Computed values

transition-state theory on optB88-vdW//r²SCAN+rVV10 run on clean W(110), reaction Hf(NMe2)4 → C8H23HfN4* + H* (by C-H scission; Hf(NMe2)4 = tetrakis(dimethylamido)hafnium) at a full inhibitor layer of C6H6 (bound by C6H6 → C6H5* + ½ H2; 2.7 per nm²), surface cell area 1.48 nm², p = 10 Pa (remark: not checked against measurements; a product has no bond to the surface, and might desorb; with estimated vibrations) finished: log10 of the reverse rate constant in s⁻¹ (250 °C) = 8.8